Computed values

Task: estimate the HSE06+D3 result for TlHoSe2 in R-3m.
Answer: E_form -1.6 eV per atom